Computed values

gaseous SeF4, name: selenium tetrafluoride by binary-encounter-Bethe (BEB) theory on G0W0 levels//ωB97X-D3(BJ) (remark: not checked against measurements) -> electron kinetic energy at the ionisation cross-section peak (E_peak) 112 eV
gaseous Et2O, name: diethyl ether by binary-encounter-Bethe (BEB) theory on G0W0 levels//ωB97X-D3(BJ) (remark: not checked against measurements) -> electron kinetic energy at the ionisation cross-section peak (E_peak) 78 eV
gaseous BCl(OH), name: chloro(hydroxo)boron by binary-encounter-Bethe (BEB) theory on G0W0 levels//ωB97X-D3(BJ) (remark: not checked against measurements) -> electron kinetic energy at the ionisation cross-section peak (E_peak) 76 eV
gaseous AsOF2, name: difluorooxoarsenic by binary-encounter-Bethe (BEB) theory on G0W0 levels//ωB97X-D3(BJ) (remark: not checked against measurements) -> electron kinetic energy at the ionisation cross-section peak (E_peak) 101 eV
gaseous AlH3(PH3), name: trihydrido(phosphine)aluminium by binary-encounter-Bethe (BEB) theory on G0W0 levels//ωB97X-D3(BJ) (remark: not checked against measurements) -> electron kinetic energy at the ionisation cross-section peak (E_peak) 56 eV
gaseous GeOCl2, name: dichlorooxogermanium by binary-encounter-Bethe (BEB) theory on G0W0 levels//ωB97X-D3(BJ) (remark: not checked against measurements) -> electron kinetic energy at the ionisation cross-section peak (E_peak) 74 eV
gaseous SiEt4, name: tetraethylsilane by binary-encounter-Bethe (BEB) theory on G0W0 levels//ωB97X-D3(BJ) (remark: not checked against measurements) -> electron kinetic energy at the ionisation cross-section peak (E_peak) 70 eV
gaseous Sn(CF3), name: (trifluoromethyl)tin by binary-encounter-Bethe (BEB) theory on G0W0 levels//ωB97X-D3(BJ) (remark: not checked against measurements) -> electron kinetic energy at the ionisation cross-section peak (E_peak) 85 eV